{"compound": "V9Cr3Ni4", "space_group": "P4/mmm", "method": "r²SCAN", "remark": "the magnetic order is undecided", "net magnetization [μB/atom]": 0.0}
{"compound": "In3WO6", "space_group": "P-1", "method": "r²SCAN", "net magnetization [μB/atom]": 0.0}
{"compound": "CoCr3Te6", "space_group": "P-31m, No. 162", "method": "r²SCAN", "net magnetization [μB/atom]": 0.9}
{"compound": "SrMo2O4", "space_group": "P4/mmm, No. 123", "method": "r²SCAN", "net magnetization [μB/atom]": 0.0}
{"compound": "ScSbS3", "space_group": "Pnma, No. 62", "method": "r2SCAN+rVV10", "net magnetization [μB/atom]": 0.0}
{"compound": "MnPdGa4", "space_group": "P42/mmc, No. 131", "method": "r²SCAN", "net magnetization [μB/atom]": 0.0}
{"compound": "MnFeF5", "space_group": "Cmcm, No. 63", "method": "r2SCAN+U", "net magnetization [μB/atom]": 0.0}
{"compound": "In8C", "space_group": "P-3m1, No. 164", "method": "r²SCAN", "net magnetization [μB/atom]": 0.0}
{"compound": "Zn5O4", "space_group": "Cm, No. 8", "method": "r²SCAN", "net magnetization [μB/atom]": 0.0}
{"compound": "6H-BaTcO3", "space_group": "P63/mmc", "method": "r²SCAN", "net magnetization [μB/atom]": 0.0}
{"compound": "CaPt3P2F2", "space_group": "C2/m, No. 12", "method": "r²SCAN", "net magnetization [μB/atom]": 0.0}
{"compound": "MnCu2", "space_group": "Pbcm, No. 57", "method": "r²SCAN", "net magnetization [μB/atom]": 0.0}
{"compound": "FeReF7", "space_group": "C2/c, No. 15", "method": "r2SCAN+U+rVV10", "net magnetization [μB/atom]": 0.0}
{"compound": "CaPdF4", "space_group": "I4/mcm", "method": "HSE", "net magnetization [μB/atom]": 0.0}
{"compound": "GeIr2O7", "space_group": "C2221, No. 20", "method": "r2SCAN+rVV10", "remark": "the magnetic order is undecided", "net magnetization [μB/atom]": 0.1}
{"compound": "HoNiPb5", "space_group": "Pm, No. 6", "method": "r²SCAN", "remark": "4f moments left out; the magnetic order is undecided", "net magnetization [μB/atom]": 0.0}
{"compound": "Cu2Mg4V2O11", "space_group": "C2/m, No. 12", "method": "HSE", "net magnetization [μB/atom]": 0.0}
{"compound": "MnFeSe2I", "space_group": "P21/m", "method": "r2SCAN+rVV10", "net magnetization [μB/atom]": 0.0}
{"compound": "NdZr3Ta2", "space_group": "P-3m1, No. 164", "method": "r²SCAN", "remark": "4f moments left out", "net magnetization [μB/atom]": 0.0}
{"compound": "Ca2Mg4NiSe7", "space_group": "R-3m, No. 166", "method": "r²SCAN", "net magnetization [μB/atom]": 0.0}
{"compound": "Sc(AsF6)F2", "space_group": "P21, No. 4", "method": "r2SCAN+rVV10", "net magnetization [μB/atom]": 0.0}
{"compound": "YVI5", "space_group": "P-1, No. 2", "method": "r2SCAN+U+rVV10", "remark": "the magnetic order is undecided", "net magnetization [μB/atom]": 0.4}
{"compound": "PdRu2O4", "space_group": "P-1, No. 2", "method": "r2SCAN+U", "net magnetization [μB/atom]": 0.0}
{"compound": "SnRu7O16", "space_group": "Cmmm", "method": "r²SCAN", "net magnetization [μB/atom]": 0.1}
{"compound": "TiW7", "space_group": "Im-3m, No. 229", "method": "r²SCAN", "net magnetization [μB/atom]": 0.0}
{"compound": "FePtBe2", "space_group": "I4/mmm, No. 139", "method": "r²SCAN", "net magnetization [μB/atom]": 0.0}
{"compound": "WS4", "space_group": "Ama2, No. 40", "method": "r2SCAN+rVV10", "net magnetization [μB/atom]": 0.0}
{"compound": "ZnNbF6", "space_group": "P-1, No. 2", "method": "r2SCAN+rVV10", "remark": "the magnetic order is undecided", "net magnetization [μB/atom]": 0.0}
{"compound": "GaAlSbSe", "space_group": "P-3m1", "method": "r2SCAN+rVV10", "net magnetization [μB/atom]": 0.0}
{"compound": "BaZn2MoN4", "space_group": "Pmn21, No. 31", "method": "r²SCAN", "net magnetization [μB/atom]": 0.0}
{"compound": "Au5Ge3F", "space_group": "P21/m", "method": "r²SCAN", "net magnetization [μB/atom]": 0.0}
{"compound": "Cu3Cd2O5", "space_group": "Cmmm, No. 65", "method": "r2SCAN+U", "net magnetization [μB/atom]": 0.0}